Simulation summary

| formula | symmetry | theory | result |
|---|---|---|---|
| meyerhofferite (CaB<sub>3</sub>O<sub>3</sub>(OH)<sub>5</sub>·H<sub>2</sub>O) | - | r2SCAN+rVV10 | electron mass (at 23° from [10−1]) 0.64 m_e; electron mass (across that direction) 0.61 m_e |
| monoclinic Zn<sub>2</sub>CoY<sub>8</sub> | C2/m | r²SCAN | largest spin moment within a sphere 1.59 μB |